DFT results

## CuAg2In2 in P-3m1
BLYP results
remark: doubtful: it includes the strain energy of another functional's geometry
enthalpy of formation: 0.12 eV/atom

## trigonal Al2 Ba1 O8 V2 in P-3, No. 147
SevenNet-l3i5 (machine-learned potential) results
C44: 19.66 GPa
polycrystalline Poisson's ratio ν (Hill average): 0.358
polycrystalline longitudinal sound velocity: 5.604 km/s
speed of sound (shear waves, polycrystal): 2.638 km/s
Debye temperature from elastic constants: 345.7 K

## tetragonal As1 Cu1 Se4 in I4_1md, No. 109
r2SCAN results
cell volume per atom: 22.7 Å3/atom

## cubic Ga1 Hf4 S8 in F-43m, No. 216
PBEsol results
minimum optical phonon frequency ω_min at the Γ point (imaginary modes negative): 71.03 cm⁻¹

## NbWAl2Rh2 in Imm2
r2SCAN results
cell volume per atom: 14.8 Å3/atom

## CaSnO3 in R-3, -4.5% biaxial strain in the (0001) plane, other dimensions held
HSE06 results
calculated direct gap Eg,dir: 5.886 eV
strain energy: 73.01 meV atom⁻¹
avg. in-plane stress (+ = tension): -20.80 GPa

## orthorhombic S8 Sn1 V1 W2 in Imm2, No. 44
HSE06+D3(BJ) results
cell volume per atom: 17.8 Å3/atom

## monoclinic Mo1 Nb1 S4 in P2/m, No. 10
LDA results
enthalpy of formation: -1.02 eV/atom